With SevenNet-0 (machine-learned potential), we obtain for Mg2NiAg intermetallic [P4/mmm] a G_H of 28.82 GPa, a VRH Young's modulus of 77.83 GPa, a c11 of 118.5 GPa, a c12 of 68.99 GPa, a c13 of 77.36 GPa and a c33 of 97.33 GPa.
Calculations on V2PdCu intermetallic [P4/mmm] with MACE-MPA-0 (machine-learned potential) yield a G_H of 71.98 GPa, a VRH Young's modulus of 188.7 GPa, a c11 of 294.6 GPa, a c12 of 100.3 GPa, a c13 of 121.1 GPa and a c33 of 227.5 GPa.
Calculations on Ba2P [Fm-3m] with PET-OMat-S (machine-learned potential) yield a G_H of 13.73 GPa, a VRH Young's modulus of 35.49 GPa, a c11 of 65.27 GPa, a c12 of 10.07 GPa, a c44 of 8.26 GPa and a Poisson's ratio from the Hill-averaged bulk and shear moduli of 0.292.
With PET-MAD-S 1.6 (machine-learned potential), we obtain for Cs2ThAu2Te4 [C2/m] a G_H of 8.29 GPa, a VRH Young's modulus of 21.59 GPa, a Poisson's ratio from the Hill-averaged bulk and shear moduli of 0.302, a longitudinal acoustic velocity (polycrystalline average) of 2.107 km s⁻¹, a v_t (polycrystal) of 1.122 km s⁻¹ and a Θ_D (elastic) of 109.8 K.